Within HSE06+D3(BJ), interstitial O near the interface of amorphous SiO2 on monolayer MoS2 (7.8 Å into the amorphous SiO2 from interface 2, bonded to 1 O + 1 Si at charge 0, bonded to 2 Si at charge -2) (remark: one site in one model) is found to have a net spin moment (charge state -2) of 0.00 μB, a length of the O atom's shortest bond, to Si (charge state -2) of 1.635 Å and an intrinsic atomic orbital (IAO) charge of the O atom (charge state -2) of -0.92 e.

gaseous InI2 (name: indium diiodide) was studied in binary-encounter-Bethe (BEB) theory on G0W0 levels//ωB97X-D3(BJ) (remark: not checked against measurements), where its electron energy at the peak of the ionization cross section equals 55 eV.

the homogeneous gas-phase protolytic reaction between Ti(CH3O)3Cl and CH3OH producing Ti(CH3O)4 and HCl was studied in PBE0-D3(BJ)//ωB97X-D3(BJ) (remark: the same calculation in ωB97M-V missed its lab check on activation energies; the saddle lies below the separated products), where its activation enthalpy at 298 K (from separated reactants, singlet path) equals 2.7 kJ/mol.

Within HSE06 ΔSCF on r2SCAN geometries, Ti substituting for Hf adjacent to Al substituting for Hf in ordered Hf0.5Zr0.5O2 (space group Pc) (polar orthorhombic phase, Hf and Zr in alternate (001) planes, charge -1, atom: Ti with 7 O at 1.88 to 2.60 Å, part of the defect) (remark: such values missed their lab check, which had only other elements) is found to have a core-level Ti 2p binding-energy shift (relative to Ti on Hf's site at charge 0) of -0.40 eV.

Within DD-RSH-CAM, Pb substituting for Ga in ordered Ga0.125Al0.875N (space group Cm) (ordered phase of the alloy) is found to have a distance from the Pb atom to its nearest neighbour, N (charge +1) of 2.10 Å, a displacement of the Pb atom from the lattice site (charge +1) of 0.01 Å, a distance from the Pb atom to its nearest neighbour, N (charge 0) of 2.19 Å, a displacement of the Pb atom from the lattice site (charge 0) of 0.04 Å, a distance from the Pb atom to its nearest neighbour, N (charge -1) of 2.24 Å and a displacement of the Pb atom from the lattice site (charge -1) of 0.12 Å.

Within RPBE, Cu substituting for Ni at the coincidence interface of Si-terminated NiSi2(111) with Ti-terminated TiN(111) (one solute atom per 0.88 nm², matched at 7:12 surface cells, rotated by 10.9°, TiN strained by -2.8% and -2.8%) (remark: not checked against measurements; an idealized interface, with no sites tried inside the TiN) is found to have a segregation energy from a substitutional site in bulk NiSi2 (negative if bound) (most stable site) of -0.60 eV.

Within PBEsol, an isolated Zn adatom on Ir(100) (remark: the same calculation in r2SCAN+rVV10 missed its lab check on metal adatoms) is found to have an adsorption energy from the free atom (negative if bound) of -2.886 eV.

An In atom (bonded to 5 O; 3.71 Å from the defect) at an O vacancy with one H 2.9 Å away (charge -1; as H on metal; the missing O was bonded to 2 In, 1 Ga and 1 Zn; the metals nearest to the vacant site are In at 1.4 Å, Ga at 1.7 Å, In at 2.5 Å, Zn at 2.5 Å and In at 3.6 Å) in a-InGaZnO (In:Ga:Zn = 3:1:1) was studied in LAK on r2SCAN geometries (remark: such values missed their lab check, which had only other elements; a learned potential made the glass; metals trap two of the electrons, and in HSE06 such forms are almost never as stable as charge +1), where its quadrupole coupling C_Q of ¹¹⁵In equals 177 MHz.

Pt substituting for Zr in monoclinic ZrO2 (spin-polarized, total moment 1 μB at charge state +1 and 0 μB at charge state 0) was studied in DD-r2SCAN (remark: such values missed their lab check), where its relaxation energy (charge +1, from the geometry of charge 0) equals 0.93 eV, its Huang Rhys factor (charge +1, from the geometry of charge 0) equals 23, its effective phonon energy (charge +1, along the +1/0 configuration coordinate) equals 34 meV, its relaxation energy (charge 0, from the geometry of charge +1) equals 1.05 eV, its Huang Rhys factor (charge 0, from the geometry of charge +1) equals 24 and its effective phonon energy (charge 0, along the +1/0 configuration coordinate) equals 38 meV.

Within rev-vdW-DF2, an ordered monolayer of the carboxylic acid C13H10O2 (R-COOH → RCOO* + ½ H2, R = biphenyl-4-yl) on bare Pt(111) (3.75 molecules per nm², 1 per cell) is found to have a mean number of bonds to the surface of 2 per molecule and a mean bond length from the molecule's O to the surface's Pt of 2.11 Å.

An Al atom (bonded to 5 O at 1.82 to 2.05 Å; 3.1 Å into the amorphous Al2O3 from the electrode's outer plane) in a stack of non-crystalline Al2O3 confined between the (001) faces of two TaN electrodes was studied in r2SCAN ΔSCF (remark: atoms' shifts narrowly missed their lab check; one small model of the interface; the stack has a lower, rebuilt form; the oxide's binding energies are probably too high), where its core-level Al 2p binding energy (from the Fermi level, calibrated to one measured line) equals 76.55 eV.

A neutral Se atom on Ge's site in Cl-terminated Ge(001)-(2×1) (slab model with a 1.28 nm² lateral cell) was studied in RPBE//r2SCAN+rVV10 (remark: r2SCAN+rVV10 missed its lab check), where its segregation energy from the ninth atomic layer to the second atomic layer (negative if favourable) equals -0.41 eV, its segregation energy from the ninth atomic layer to the third atomic layer (between the dimer rows) (negative if favourable) equals -0.17 eV, its segregation energy from the ninth atomic layer to the fourth atomic layer (between the dimer rows) (negative if favourable) equals -0.23 eV, its segregation energy from the ninth atomic layer to the fourth atomic layer (under a dimer row) (negative if favourable) equals 0.01 eV, its segregation energy from the ninth atomic layer to the sixth atomic layer (negative if favourable) equals -0.03 eV and its segregation energy from the ninth atomic layer to the top atomic layer, with that site's Cl gone to the gas as ½ Cl2 (negative if favourable) equals -0.18 eV.

Within r2SCAN, a H interstitial defect adjacent to C substituting for As in cubic BAs (charge 0, C3v symmetry, atom: the defect's H, with 1 C and 1 B as neighbours) is found to have a bond angle C-H-B of 180 degrees.

Within DD-PBE0 on HSE06 geometries, a substitutional In impurity adjacent to a substitutional Au impurity in Si (charge 0, spin 1, about C3v symmetry, nucleus: Si with 4 Si at 2.35 to 2.36 Å, 7.73 Å from the atom with the most spin, mean of 6 alike) (remark: the ground state is unsure) is found to have a net spin on the atom (in its Voronoi cell) of 0.013 electrons.

Within optB88-vdW//rev-vdW-DF2, the reaction SiCl4* → SiCl3* + Cl* on Si-terminated Mo3Si(110) precovered with 7.4 Cl per nm² (slab area 1.35 × 10⁻¹⁴ cm² per cell) (remark: the same calculation in rev-vdW-DF2 missed its lab check on clean surfaces' barriers; the layer rearranges into a higher form than its reference, and a lower one may exist; the clean surface's value is doubtful) is found to have an energy of the transition state less that on the clean surface, both relative to the gas of 1.54 eV.

an extra Ir atom in borophosphosilicate glass with 3 B and 2 P per 14 Si (charge state +3, ground-state site in each structural model, averaged over models) was studied in r2SCAN (remark: the glass is a bond-switching model), where its Bader charge of Ir equals 1.56 e and its net spin moment equals 1 μB.

an isolated Bi adatom on single-layer WSe2 was studied in rev-vdW-DF2 (remark: the same calculation in r2SCAN+rVV10 missed its lab check on metal adatoms; a closer site of lower spin may have been missed), where its adsorption energy from the free atom (negative if bound) equals -0.339 eV.

Within harmonic transition-state theory on optB88-vdW//rev-vdW-DF2, SiH3CH3* → SiH2CH3* + H*, Ni/Si-terminated NiSi(111), 0.6 iPr-dad nm⁻² precoverage (1.54 nm² cell, iPr-dad: 1,4-diisopropyl-1,4-diazabutadiene) (remark: the same calculation in rev-vdW-DF2 missed its lab check on clean surfaces' barriers; an adsorbed state may be short-lived; the saddle is mainly another motion than the bond's breaking) is found to have a log10 of the forward rate constant in s⁻¹ (200 °C) of 8.5, a log10 of the forward rate constant in s⁻¹ (300 °C) of 9.0 and a log10 of the forward rate constant in s⁻¹ (400 °C) of 9.3.

Within r2SCAN, an H atom (neighbours In at 1.84 Å (which has 4 O), In at 1.85 Å (4 O); nearest O at 2.55 and 2.58 Å) at an O vacancy holding two H (charge 0; as two H on metals; the missing O was bonded to 3 In and 1 Zn; nearest metals In at 2.0 Å, In at 2.1 Å, In at 2.4 Å, Zn at 2.7 Å and In at 3.3 Å) in amorphous indium zinc oxide with an atomic In:Zn ratio of 2:1 (remark: such values missed their lab check, which had only other elements; a learned potential made the glass) is found to have a quadrupole coupling C_Q of ²H of 0.071 MHz and a field-gradient asymmetry η of 0.09.

Within DD-PBE0 on HSE06 geometries, Li on Al's site next to interstitial H in wurtzite AlN (space group P63mc) (charge +1, spin 1, about Cs symmetry) (remark: the ground state is unsure) is found to have a net spin on all the Al atoms of 0.01 electrons, a net spin on all the H atoms of 0.01 electrons, a net spin on all the Li atoms of 0.09 electrons and a net spin on all the N atoms of 1.90 electrons.

the homogeneous gas-phase protolytic reaction between Ta(CH3O)2(CH3)Cl2 and CH3OH producing Ta(CH3O)3Cl2 and CH4 was studied in ωB97X-D3(BJ), where its activation entropy at 298 K and 1 bar (from separated reactants, singlet path) equals -177.8 J/(mol K) and its zero-point contribution to the activation enthalpy (from separated reactants, singlet path) equals -3.0 kJ/mol.

Within HSE06 ΔSCF, an O atom (bonded to 4 Hf at 2.17 to 2.24 Å; 3.1 Å from the defect's centre; 2.6 Å into the monoclinic HfO2 from the interface) at an O vacancy (charge -1; spin moment 1 μB; 0.8 Å into the monoclinic HfO2 from the interface) in a stack of HfO2 (monoclinic, (001) orientation) on SiO2 (amorphous) (remark: atoms' shifts narrowly missed their lab check; one small model of the interface; the mean of any spin-split line) is found to have a core-level O 1s binding-energy shift (relative to the mean line inside the monoclinic HfO2 without the defect) of -0.28 eV.

Within r2SCAN, Mo_i in amorphous SrTiO3 (charge state +3, ground-state site in each structural model, averaged over models) (remark: this method missed its lab check; a learned potential made the glass) is found to have a distance from Mo to its nearest atom of 2.02 Å.

Pd diffusion by exchange with a vacancy in tantalum aluminum carbide Ta2AlC (space group P63/mmc) (Al-site substitutional–vacancy pair, vacancy also on the Al site) was studied in PBEsol on r2SCAN geometries (remark: the same calculation in r2SCAN missed its lab check; diffusion in real samples may be far faster), where its activation energy of diffusion with equilibrium vacancies (against bulk Al) equals 3.87 eV.